Simulation summary

Formula  Space group  System  Theory  Volume [Å³/atom]
Ce2O2Cl5  Cmmm, #65  biaxial ε∥ = -0.75%, (010) plane  DFT (r2SCAN)  27